Computed values

TaMoS4 in No. 57 / r2SCAN / modulus of elasticity in shear: 26 GPa / modulus of elasticity in tension: 65 GPa
ZrPt5Al in C2/m / PBEsol / magnetic moment per atom: 0.0 Bohr magnetons per atom
Sr2CrRuO8 in I-4m2 / r2SCAN / modulus of elasticity in shear: 19 GPa / modulus of elasticity in tension: 52 GPa
CuW2N3 in No. 187, element: N / r2SCAN, initial state alone / site-averaged N 1s BE (initial-state approximation): 397.23 eV / site-to-site spread (max − min) of N 1s binding energies in the initial-state approximation: 1.80 eV